Relaxed structures from a DFT study of Co at the coincidence interface of Ir(111) with two sheets of graphene

They can include metastable forms and reference structures, such as a clean host or a free molecule. Learned potentials proposed many of the starting structures, and made any amorphous part.

A periodic cell (C64CoIr77, net moment 2.5 μB), relaxed in r2SCAN+rVV10 with the first 45 atoms held:
142
Lattice="9.4881 2.3477 0 -6.7772 7.0431 0 0 0 21.2201" pbc="T T T"
C 3.05 2.923 15.639
C 5.421 3.511 15.639
C 4.066 3.901 15.63
C 3.727 5.27 15.639
C 1.017 0.967 15.684
C 3.389 1.554 15.655
C 5.76 2.142 15.655
C 0.678 2.336 15.676
C -0.678 2.728 15.681
C 8.132 2.728 15.684
C 1.695 3.314 15.655
C -1.017 4.097 15.677
C 7.792 4.097 15.676
C -2.373 4.488 15.678
C 6.437 4.489 15.655
C 1.356 4.683 15.658
C 0 5.075 15.678
C 2.372 5.661 15.655
C -2.712 5.858 15.677
C 6.098 5.858 15.658
C -4.067 6.249 15.681
C 4.743 6.248 15.655
C -0.339 6.445 15.677
C -1.695 6.837 15.678
C 2.033 7.031 15.676
C 0.677 7.423 15.681
C -4.405 7.619 15.676
C 4.404 7.618 15.676
C 3.049 8.009 15.684
C -2.033 8.207 15.658
C 0.338 8.793 15.676
C 2.71 9.379 15.696
Ir -1.356 2.334 19.129
Ir 1.353 2.339 19.13
Ir 4.063 2.337 19.133
Ir 6.775 2.333 19.13
Ir -2.71 4.682 19.129
Ir 0 4.686 19.129
Ir 2.712 4.686 19.133
Ir 5.422 4.681 19.133
Ir -4.069 7.033 19.129
Ir -1.358 7.031 19.129
Ir 1.357 7.033 19.129
Ir 4.069 7.032 19.13
Ir 2.71 9.379 19.128
Ir -0.001 1.554 0.081
Ir 2.709 1.556 0.085
Ir 5.419 1.554 0.085
Ir -1.356 3.902 0.079
Ir 1.355 3.904 0.079
Ir 4.066 3.902 0.086
Ir 6.777 3.901 0.079
Ir -5.423 6.251 0.08
Ir -2.714 6.25 0.078
Ir -0.001 6.251 0.08
Ir 2.71 6.251 0.08
Ir 5.421 6.25 0.08
Ir 1.355 8.598 0.08
Ir 1.354 0.772 2.281
Ir -2.711 3.12 2.28
Ir -0.001 3.12 2.28
Ir 2.71 3.124 2.286
Ir 5.426 3.118 2.286
Ir 8.134 3.119 2.281
Ir -4.068 5.467 2.281
Ir -1.355 5.468 2.28
Ir 1.355 5.469 2.28
Ir 4.066 5.469 2.28
Ir -2.715 7.813 2.286
Ir 0 7.814 2.281
Ir 2.71 7.815 2.285
Ir -1.356 2.335 4.508
Ir 1.353 2.334 4.51
Ir 4.066 2.336 4.515
Ir 6.772 2.339 4.5
Ir -2.713 4.684 4.508
Ir 0.001 4.684 4.508
Ir 2.71 4.678 4.5
Ir 5.42 4.686 4.509
Ir -4.062 7.034 4.5
Ir -1.353 7.031 4.509
Ir 1.356 7.032 4.51
Ir 4.065 7.031 4.51
Ir 2.711 9.378 4.511
Ir 0.001 1.541 6.714
Ir 2.71 1.552 6.708
Ir 5.423 1.553 6.709
Ir -1.355 3.901 6.708
Ir 1.36 3.903 6.705
Ir 4.066 3.902 6.709
Ir 6.776 3.897 6.704
Ir -5.433 6.238 6.722
Ir -2.713 6.25 6.705
Ir 0.01 6.255 6.714
Ir 2.71 6.262 6.723
Ir 5.411 6.253 6.714
Ir 1.368 8.59 6.723
Ir 1.359 0.769 8.868
Ir -2.713 3.116 8.881
Ir 0.007 3.117 8.88
Ir 2.706 3.122 8.879
Ir 5.43 3.125 8.879
Ir 8.14 3.126 8.867
Ir -4.065 5.456 8.87
Ir -1.356 5.474 8.882
Ir 1.345 5.471 8.871
Ir 4.062 5.466 8.873
Ir -2.713 7.804 8.879
Ir -0.004 7.819 8.871
Co 2.707 7.814 8.858
C 2.008 1.937 12.338
C 0.653 2.327 12.345
C 4.381 2.523 12.316
C 3.025 2.915 12.315
C -2.057 3.11 12.329
C 6.754 3.11 12.337
C 5.398 3.501 12.314
C 0.314 3.697 12.329
C -1.041 4.088 12.328
C 7.77 4.087 12.345
C 2.687 4.285 12.313
C 1.332 4.675 12.32
C -3.751 4.872 12.323
C 5.06 4.871 12.313
C 3.704 5.263 12.309
C -1.379 5.458 12.318
C -2.735 5.85 12.326
C 6.075 5.849 12.319
C 0.993 6.045 12.323
C -0.362 6.436 12.326
C 3.365 6.633 12.326
C 2.01 7.024 12.335
C -3.074 7.219 12.327
C -4.43 7.611 12.342
C 4.381 7.611 12.334
C -0.701 7.805 12.327
C -2.057 8.197 12.322
C 0.316 8.784 12.341
C -0.363 1.349 12.357
C -5.446 6.633 12.35
C 1.671 8.393 12.351
C 2.687 9.371 12.36

A slab (C64CoIr77, net moment 3 μB), relaxed in r2SCAN+rVV10 with the first 45 atoms held:
142
Lattice="9.4881 2.3477 0 -6.7772 7.0431 0 0 0 30.78" pbc="T T F"
C 3.389 1.554 9.831
C 5.76 2.142 9.831
C 3.05 2.923 9.815
C 1.695 3.314 9.831
C 5.421 3.511 9.815
C 4.066 3.901 9.806
C 6.437 4.489 9.831
C 1.356 4.683 9.834
C 3.727 5.27 9.815
C 2.372 5.661 9.831
C 6.098 5.858 9.834
C 4.743 6.248 9.831
C -2.033 8.207 9.834
C 1.017 0.967 9.86
C 0.678 2.336 9.852
C -0.678 2.728 9.856
C 8.132 2.728 9.86
C -1.017 4.097 9.853
C 7.792 4.097 9.852
C -2.373 4.488 9.854
C 0 5.075 9.854
C -2.712 5.858 9.853
C -4.067 6.249 9.856
C -0.339 6.445 9.853
C -1.695 6.837 9.854
C 2.033 7.031 9.852
C 0.677 7.423 9.856
C -4.405 7.619 9.852
C 4.404 7.618 9.852
C 3.049 8.009 9.86
C 0.338 8.793 9.852
C 2.71 9.379 9.871
Ir -1.356 2.334 13.305
Ir 1.353 2.339 13.306
Ir 4.063 2.337 13.309
Ir 6.775 2.333 13.306
Ir -2.71 4.682 13.305
Ir 0 4.686 13.305
Ir 2.712 4.686 13.309
Ir 5.422 4.681 13.309
Ir -4.069 7.033 13.305
Ir -1.358 7.031 13.305
Ir 1.357 7.033 13.305
Ir 4.069 7.032 13.306
Ir 2.71 9.379 13.304
C -0.281 1.311 6.484
C -1.637 1.702 6.483
C 2.091 1.898 6.481
C 0.735 2.289 6.483
C 4.463 2.485 6.477
C 3.107 2.876 6.477
C -1.976 3.071 6.482
C 6.835 3.071 6.481
C -3.331 3.462 6.48
C 5.479 3.462 6.477
C 0.397 3.658 6.482
C -0.959 4.05 6.483
C 2.769 4.245 6.477
C 1.413 4.636 6.48
C -3.67 4.832 6.482
C 5.141 4.832 6.477
C -5.025 5.223 6.482
C 3.785 5.223 6.477
C -1.298 5.419 6.483
C -2.653 5.81 6.483
C 1.074 6.006 6.482
C -0.281 6.397 6.483
C -5.364 6.593 6.484
C 3.446 6.593 6.48
C -6.72 6.984 6.485
C 2.091 6.984 6.482
C -2.992 7.18 6.482
C -4.348 7.571 6.483
C -0.62 7.767 6.482
C -1.976 8.158 6.48
C 1.752 8.354 6.484
C 0.396 8.745 6.483
Ir -0.001 1.554 15.474
Ir 2.707 1.552 15.481
Ir 5.423 1.554 15.474
Ir -1.356 3.902 15.475
Ir 1.355 3.906 15.481
Ir 4.07 3.901 15.482
Ir 6.78 3.901 15.474
Ir -5.423 6.249 15.474
Ir -2.711 6.249 15.475
Ir 0 6.252 15.473
Ir 2.712 6.252 15.474
Ir 5.423 6.251 15.476
Ir 1.356 8.598 15.479
Ir 1.356 0.773 17.677
Ir -2.71 3.12 17.676
Ir -0.001 3.119 17.676
Ir 2.711 3.121 17.676
Ir 5.422 3.121 17.676
Ir 8.133 3.118 17.68
Ir -4.067 5.469 17.677
Ir -1.355 5.47 17.676
Ir 1.355 5.468 17.675
Ir 4.066 5.471 17.676
Ir -2.708 7.816 17.676
Ir 0.003 7.818 17.679
Ir 2.708 7.818 17.68
Ir -1.352 2.326 19.906
Ir 1.357 2.337 19.902
Ir 4.068 2.337 19.901
Ir 6.786 2.335 19.909
Ir -2.709 4.684 19.902
Ir 0.001 4.685 19.901
Ir 2.712 4.685 19.901
Ir 5.424 4.685 19.901
Ir -4.066 7.032 19.902
Ir -1.346 7.039 19.906
Ir 1.355 7.039 19.909
Ir 4.057 7.036 19.907
Ir 2.707 9.375 19.91
Ir 0.002 1.534 22.103
Ir 2.71 1.554 22.095
Ir 5.441 1.566 22.102
Ir -1.354 3.896 22.101
Ir 1.356 3.906 22.096
Ir 4.07 3.903 22.096
Ir 6.794 3.891 22.103
Ir -5.439 6.243 22.104
Ir -2.704 6.253 22.102
Ir 0.003 6.271 22.103
Ir 2.694 6.262 22.102
Ir 5.419 6.253 22.102
Co 1.356 8.598 22.099
Ir 8.14 3.093 24.238
Ir 0.025 7.837 24.237
Ir 2.685 7.827 24.237
Ir 1.353 0.766 24.259
Ir -2.714 3.125 24.263
Ir 0.005 3.121 24.261
Ir 2.713 3.122 24.261
Ir 5.433 3.122 24.258
Ir -4.058 5.472 24.264
Ir -1.354 5.463 24.263
Ir 1.353 5.478 24.258
Ir 4.067 5.468 24.261
Ir -2.709 7.819 24.26

A slab (C64CoIr77, net moment 2.5 μB), relaxed in r2SCAN+rVV10 with the first 45 atoms held:
142
Lattice="9.4881 2.3477 0 -6.7772 7.0431 0 0 0 30.78" pbc="T T F"
C 3.389 1.554 9.831
C 5.76 2.142 9.831
C 3.05 2.923 9.815
C 1.695 3.314 9.831
C 5.421 3.511 9.815
C 4.066 3.901 9.806
C 6.437 4.489 9.831
C 1.356 4.683 9.834
C 3.727 5.27 9.815
C 2.372 5.661 9.831
C 6.098 5.858 9.834
C 4.743 6.248 9.831
C -2.033 8.207 9.834
C 1.017 0.967 9.86
C 0.678 2.336 9.852
C -0.678 2.728 9.856
C 8.132 2.728 9.86
C -1.017 4.097 9.853
C 7.792 4.097 9.852
C -2.373 4.488 9.854
C 0 5.075 9.854
C -2.712 5.858 9.853
C -4.067 6.249 9.856
C -0.339 6.445 9.853
C -1.695 6.837 9.854
C 2.033 7.031 9.852
C 0.677 7.423 9.856
C -4.405 7.619 9.852
C 4.404 7.618 9.852
C 3.049 8.009 9.86
C 0.338 8.793 9.852
C 2.71 9.379 9.871
Ir -1.356 2.334 13.305
Ir 1.353 2.339 13.306
Ir 4.063 2.337 13.309
Ir 6.775 2.333 13.306
Ir -2.71 4.682 13.305
Ir 0 4.686 13.305
Ir 2.712 4.686 13.309
Ir 5.422 4.681 13.309
Ir -4.069 7.033 13.305
Ir -1.358 7.031 13.305
Ir 1.357 7.033 13.305
Ir 4.069 7.032 13.306
Ir 2.71 9.379 13.304
C 2.336 0.597 6.505
C 4.708 1.184 6.502
C -0.374 1.38 6.508
C 7.081 1.771 6.505
C 1.998 1.967 6.503
C 0.642 2.358 6.505
C 9.453 2.358 6.509
C 4.37 2.554 6.497
C 3.014 2.945 6.498
C -2.069 3.141 6.504
C 6.742 3.141 6.502
C 5.386 3.532 6.498
C 0.303 3.728 6.505
C -1.052 4.119 6.506
C 7.758 4.119 6.505
C 2.675 4.315 6.498
C 1.32 4.706 6.502
C -3.763 4.902 6.504
C 5.047 4.902 6.498
C 3.692 5.293 6.498
C -1.391 5.489 6.506
C -2.746 5.88 6.506
C 6.064 5.88 6.502
C 0.981 6.076 6.505
C -0.374 6.467 6.506
C -5.457 6.662 6.508
C 3.353 6.662 6.503
C 1.998 7.054 6.505
C -3.085 7.249 6.504
C 4.37 7.641 6.505
C -0.713 7.836 6.504
C 1.659 8.423 6.507
Ir 0.001 1.554 15.475
Ir 2.711 1.554 15.476
Ir 5.423 1.554 15.476
Ir -1.354 3.902 15.474
Ir 1.356 3.902 15.475
Ir 4.066 3.903 15.476
Ir 6.779 3.902 15.477
Ir -5.42 6.249 15.48
Ir -2.71 6.249 15.474
Ir 5.422 6.25 15.48
Ir 0.002 6.25 15.475
Ir 2.713 6.253 15.48
Ir 1.358 8.599 15.475
Ir 1.357 0.774 17.677
Ir -2.709 3.12 17.676
Ir 0.001 3.121 17.68
Ir 2.711 3.12 17.677
Ir 5.424 3.121 17.676
Ir 8.134 3.122 17.677
Ir -4.061 5.466 17.681
Ir -1.353 5.468 17.675
Ir 1.356 5.469 17.676
Ir 4.064 5.466 17.681
Ir -2.709 7.816 17.676
Ir 0.001 7.816 17.676
Ir 2.712 7.821 17.682
Ir -1.351 2.337 19.905
Ir 1.358 2.337 19.905
Ir 4.069 2.337 19.903
Ir 6.782 2.337 19.904
Ir -2.712 4.688 19.895
Ir 0.004 4.683 19.905
Ir 2.719 4.687 19.895
Ir 5.428 4.684 19.904
Ir -4.064 7.035 19.904
Ir -1.352 7.031 19.903
Ir 1.358 7.03 19.905
Ir 4.071 7.032 19.911
Ir 2.714 9.375 19.896
Ir 0.002 1.57 22.12
Ir 2.704 1.561 22.111
Ir 5.426 1.555 22.105
Ir -1.338 3.897 22.119
Ir 1.347 3.894 22.12
Ir 4.068 3.905 22.102
Ir 6.792 3.909 22.111
Ir -2.708 6.247 22.101
Ir 0.004 6.238 22.111
Ir 2.713 6.249 22.105
Ir -5.419 6.253 22.106
Ir 5.428 6.25 22.105
Ir 1.363 8.599 22.101
Ir 1.359 0.771 24.266
Ir -2.71 3.123 24.266
Co 0.005 3.122 24.26
Ir 2.719 3.113 24.264
Ir 5.425 3.126 24.275
Ir 8.127 3.123 24.264
Ir -4.054 5.472 24.273
Ir -1.345 5.475 24.264
Ir 1.363 5.472 24.265
Ir 4.068 5.461 24.272
Ir -2.711 7.813 24.275
Ir 0.009 7.814 24.274
Ir 2.709 7.823 24.272

A slab (C64CoIr78, net moment 2.6 μB), relaxed in r2SCAN+rVV10 with the first 45 atoms held:
143
Lattice="9.4881 2.3477 0 -6.7772 7.0431 0 0 0 30.78" pbc="T T F"
C 3.389 1.554 9.831
C 5.76 2.142 9.831
C 3.05 2.923 9.815
C 1.695 3.314 9.831
C 5.421 3.511 9.815
C 4.066 3.901 9.806
C 6.437 4.489 9.831
C 1.356 4.683 9.834
C 3.727 5.27 9.815
C 2.372 5.661 9.831
C 6.098 5.858 9.834
C 4.743 6.248 9.831
C -2.033 8.207 9.834
C 1.017 0.967 9.86
C 0.678 2.336 9.852
C -0.678 2.728 9.856
C 8.132 2.728 9.86
C -1.017 4.097 9.853
C 7.792 4.097 9.852
C -2.373 4.488 9.854
C 0 5.075 9.854
C -2.712 5.858 9.853
C -4.067 6.249 9.856
C -0.339 6.445 9.853
C -1.695 6.837 9.854
C 2.033 7.031 9.852
C 0.677 7.423 9.856
C -4.405 7.619 9.852
C 4.404 7.618 9.852
C 3.049 8.009 9.86
C 0.338 8.793 9.852
C 2.71 9.379 9.871
Ir -1.356 2.334 13.305
Ir 1.353 2.339 13.306
Ir 4.063 2.337 13.309
Ir 6.775 2.333 13.306
Ir -2.71 4.682 13.305
Ir 0 4.686 13.305
Ir 2.712 4.686 13.309
Ir 5.422 4.681 13.309
Ir -4.069 7.033 13.305
Ir -1.358 7.031 13.305
Ir 1.357 7.033 13.305
Ir 4.069 7.032 13.306
Ir 2.71 9.379 13.304
Co 4.755 6.226 4.768
C -0.328 1.332 6.49
C 2.043 1.918 6.487
C 0.688 2.309 6.487
C 4.416 2.502 6.491
C 3.059 2.895 6.486
C -2.012 3.089 6.491
C 6.788 3.089 6.495
C 5.435 3.471 6.496
C 0.349 3.678 6.488
C -1.005 4.07 6.493
C 7.806 4.07 6.492
C 2.713 4.258 6.485
C 1.364 4.656 6.489
C 5.096 4.842 6.507
C -3.71 4.86 6.512
C 3.732 5.239 6.497
C -1.343 5.442 6.498
C -2.692 5.84 6.503
C 6.117 5.829 6.501
C 1.024 6.028 6.496
C -0.329 6.419 6.497
C -5.415 6.624 6.494
C 3.388 6.617 6.51
C 2.031 7.008 6.501
C -3.038 7.202 6.497
C -4.396 7.594 6.492
C 4.414 7.599 6.504
C -0.668 7.787 6.497
C -2.022 8.178 6.494
C 1.702 8.375 6.498
C 0.348 8.765 6.497
C 2.72 9.354 6.495
Ir 0 1.554 15.477
Ir 2.71 1.554 15.477
Ir 5.422 1.554 15.477
Ir -1.355 3.902 15.476
Ir 1.355 3.902 15.477
Ir 4.067 3.902 15.478
Ir 6.778 3.902 15.477
Ir -2.711 6.25 15.476
Ir -5.422 6.25 15.477
Ir 0 6.251 15.476
Ir 2.711 6.251 15.477
Ir 5.422 6.25 15.477
Ir 1.356 8.598 15.477
Ir 1.355 0.773 17.679
Ir -2.711 3.121 17.678
Ir -0.001 3.121 17.678
Ir 2.71 3.121 17.679
Ir 5.422 3.121 17.679
Ir 8.132 3.121 17.679
Ir -4.067 5.469 17.678
Ir -1.356 5.469 17.678
Ir 1.355 5.469 17.678
Ir 4.066 5.469 17.679
Ir -2.711 7.816 17.678
Ir 0 7.816 17.678
Ir 2.711 7.816 17.679
Ir -1.354 2.336 19.904
Ir 1.357 2.337 19.905
Ir 4.067 2.336 19.904
Ir 6.778 2.336 19.905
Ir -2.71 4.684 19.904
Ir 0.001 4.684 19.904
Ir 2.712 4.684 19.904
Ir 5.423 4.684 19.904
Ir -4.065 7.032 19.904
Ir -1.354 7.032 19.904
Ir 1.357 7.032 19.904
Ir 4.068 7.032 19.905
Ir 2.712 9.38 19.905
Ir 0.001 1.555 22.108
Ir 2.712 1.555 22.108
Ir 5.422 1.555 22.108
Ir -1.355 3.903 22.108
Ir 1.356 3.903 22.108
Ir 4.067 3.903 22.108
Ir 6.778 3.903 22.108
Ir -5.421 6.25 22.108
Ir -2.71 6.25 22.108
Ir 0 6.25 22.108
Ir 2.711 6.25 22.108
Ir 5.423 6.25 22.108
Ir 1.356 8.598 22.108
Ir 1.357 0.774 24.276
Ir -2.709 3.121 24.276
Ir 0.001 3.121 24.276
Ir 2.712 3.121 24.276
Ir 5.423 3.121 24.276
Ir 8.134 3.121 24.276
Ir -4.065 5.469 24.276
Ir -1.354 5.469 24.276
Ir 1.357 5.469 24.276
Ir 4.068 5.469 24.276
Ir -2.709 7.817 24.276
Ir 0.001 7.817 24.276
Ir 2.712 7.817 24.276
